DFT results

At the r2SCAN level, AgP2O6 (Cmcm) (at 600 K) shows a median speed (heat carriers along the best direction) of 3.1 km/s and a median lifetime (heat carriers along the best direction) of 0.50 ps.
At the r2SCAN level, CrCsP2S7 (C2) (at 300 K) shows a median speed (heat carriers) of 1.4 km/s.